{"compound": "adsorption structure of CH3F on bare, non-hydroxylated m-ZrO2(-111)", "system": "associative (non-dissociative) adsorption at 0.75 nm⁻²", "method": "r²SCAN+rVV10", "shortest adsorbate–surface F–Zr distance [Å]": 2.35, "largest Δr(C–F) upon adsorption [Å]": 0.045, "largest Δr(C–H) upon adsorption [Å]": -0.004}